Simulation summary

Cs2PaU2S6 [C2/m] / r²SCAN+rVV10 / average net Bader charge per Cs atom: 0.81 e / average net Bader charge per Pa atom: 2.16 e / average net Bader charge per U atom: 1.95 e / average net Bader charge per S atom: -1.28 e
Tl3Mg2CdF9 [P-3m1] / DFT-r2SCAN / hole effective mass in the ab plane: 3.5 mₑ / hole effective mass along the c axis: 9.4 mₑ
CsCdTiCl6 [C2] / r²SCAN+U+rVV10 / me* (DOS): 19 mₑ / effective density of states in the conduction band at room temperature: 2e+21 cm^-3 / E(next same-spin CB) − E(lowest CB): 0.08 eV / mdh*: 21 mₑ / NV (300 K): 2.5e+21 cm^-3 / splitting between the top valence band and the next same-spin band: 1.53 eV
Fe9Ga7O24 [P1] / r²SCAN+U / dE_g/dP: -3.4 meV/GPa / calculated bandgap volume deformation potential αV: 0.65 eV / calculated V(∂Eg^dir/∂V): 0.64 eV / volume scaling exponent of the magnetic moment: 0.08 / B: 191 GPa
Ag2MgSbSe4 [I-4] / r²SCAN+rVV10 / net spin moment with SOC: 0.68 μB per formula unit
Sr2OIF [Cmme] / r²SCAN+rVV10 / mh* (∥ a): 1.1 mₑ / hole effective mass along the b axis: 7.8 mₑ
Cs6TiS4 [P63mc] / DFT-HSE06 / calculated bandgap: 0.74 eV
RbCeP2S6 [P21/c] / r²SCAN+rVV10 / saturation magnetic polarisation Js: 0.047 T
β-tantalum oxynitride [P21/c] / GW (G₀W₀@r²SCAN) / calculated bandgap: 3.04 eV [measured: band gap = 2.5 eV]
PbCu6O2(SeO3)2Cl5 [C2/m] / DFT-HSE06 / magnitude of the largest Cu magnetic moment within atomic spheres: 0.74 Bohr magnetons / magnitude of the largest O magnetic moment within atomic spheres: 0.20 Bohr magnetons / magnitude of the largest Cl magnetic moment within atomic spheres: 0.11 Bohr magnetons
CsTlPdCl4 [Pmmm] / r²SCAN+rVV10 / closest Pd–Cl contact distance: 2.32 Å / closest Tl–Cl contact distance: 3.28 Å / closest Cs–Cl contact distance: 3.47 Å
Rb3RuH7 [Fmm2] / DFT-r2SCAN / VB1–VB2 splitting: 0.00 eV
Ti6SnSb [Pm-3] / DFT-r2SCAN (remark: metallic, and in good metals electrons carry most of the heat) / B/G: 1.86 / P-wave velocity VP: 5.67 km s⁻¹ / S-wave velocity VS: 3.17 km s⁻¹ / average acoustic velocity: 3.53 km s⁻¹ / Debye temperature (ΘD): 400 K / minimum lattice thermal conductivity κ_min: 0.97 W/m·K
GaSnON [Pca21] / r²SCAN+rVV10 / effective mass of electrons: 0.74 mₑ
Mn2VO5 [C2/c] / r²SCAN+U / heat of formation: -2.20 eV atom⁻¹
SrIr2Zn5 [Immm] / DFT-r2SCAN / elastic tensor component C11: 97.5 GPa / elastic tensor component C12: 34.9 GPa / elastic tensor component C13: 14.3 GPa / elastic tensor component C22: 113 GPa / elastic tensor component C23: 28.7 GPa / elastic tensor component C33: 90.0 GPa
MnSn2 (manganese distannide) [I4/mcm] / DFT-r2SCAN / volume scaling exponent of the magnetic moment: 0.78 / B: 56.0 GPa
ZrIn2 [Cmmm] / DFT-r2SCAN / absorptive part ε2 of the interband dielectric function averaged from 800 to 2500 nm: 31
K3BiZn2O6 [C2/m] / r²SCAN shifted to the HSE06 gap / direct absorption onset at α = 1 μm⁻¹: 3.51 eV / calculated E_onset − Eg: 0.61 eV / direct absorption onset at α = 10 μm⁻¹: 3.99 eV / α_direct at λ = 589 nm: 0.00 per μm / ideal PCE at 0.5 μm absorber thickness (direct transitions only): 1.5 %
Li2PbGeS4 [I-42m] / r²SCAN shifted to the HSE06 gap / n⊥c (λ = 589 nm): 2.78 / index of refraction along c at a wavelength of 589 nm: 2.77
ZrMo2Fe9 [R-3m] / DFT-r2SCAN / site-resolved magnetic moment (Zr): -0.49 Bohr magnetons / site-resolved magnetic moment (Mo): -0.13 Bohr magnetons
Sr2PdTiO6 [P21/c] / r²SCAN + SOC / valence-band spin-splitting energy: 0.00 meV / coefficient α of the SOC-induced valence-band spin splitting: 0.00 eV Å / conduction-electron spin splitting: 0.00 meV / spin-splitting strength α in the conduction band: 0.00 eV Å
CuMg4O5 [I4/mmm] / r²SCAN+U / closest Mg–O contact distance: 2.01 Å / closest Cu–O contact distance: 2.04 Å
Sr2ScPt4Si3 [P-4m2] / DFT-r2SCAN / worst-axis ρ0λ: 43.1 ×10⁻¹⁶ Ω m²